Formula; Symmetry; Method; Remark; Energy of mixing ΔE_mix (reference states: FrCdCl₃ and FrCdI₃, both in space group Pm3̄m) [meV/atom]
tetragonal FrCdICl₂; P4/mmm, no. 123; LDA+SOC; doubtful: the cell and its end members may not have kept one structure; 42.27